First-principles data

r²SCAN predicts that the (Be_Ga + Cl_O) complex in monoclinic Ga₂O₃ (charge state 0, Ga site with 4 O neighbours at 1.84–1.87 Å and O site with 3 Ga neighbours at 1.84–1.94 Å) has an O Bader charge averaged over 3 atoms located 2.1 Å from the center of the defect of -1.43 e, a Ga Bader charge averaged over 3 atoms located 3.0 Å from the center of the defect of 1.93 e, an O Bader charge (one atom, 3.0 Å from the defect center) of -1.29 e, an O Bader charge (one atom, 3.1 Å from the defect center) of -1.29 e, a Ga Bader charge (one atom, 3.1 Å from the defect center) of 1.96 e and an O Bader charge (one atom, 3.8 Å from the defect center) of -1.30 e.